With DFT (r2SCAN), we obtain for the complex formed by an Al substitutional on La and a missing O atom in hexagonal La2O3 (q = 0, 4-fold coordinated O site, host O–La bond lengths 2.37–2.45 Å) a Bader charge of La (one atom 3.8 Å from the defect's centre) of 2.09 e, a Bader charge of La (mean over 2 atoms 3.9 Å from the defect's centre) of 2.08 e, a Bader charge of O (one atom 4.4 Å from the defect's centre) of -1.41 e and a Bader charge of La (mean over 2 atoms 5.6 Å from the defect's centre) of 2.08 e.
With DFT (r2SCAN), we obtain for La migration by the vacancy mechanism in TiSi2 (Cmcm) (on Si's site, paired with a vacancy of Si, axes a < c < b) a Bader charge of La (in the lowest state) of 0.89 e, a magnetic moment of La (in the lowest state) of 0 μB, a relaxation volume (in the lowest state) of 13.0 Å³, a shortest La-Ti distance (in the lowest state) of 2.66 Å and a shortest La-Si distance (in the lowest state) of 2.88 Å.
Calculations on La migration by the vacancy mechanism in PtAl2 (Fm-3m) (on Al's site, paired with a vacancy of Al) with DFT (r2SCAN) yield a Bader charge of La (in the lowest state) of 1.52 e, a magnetic moment of La (in the lowest state) of 0 μB, a relaxation volume (in the lowest state) of 2.1 Å³, a shortest La-Pt distance (in the lowest state) of 2.80 Å and a shortest La-Al distance (in the lowest state) of 3.21 Å.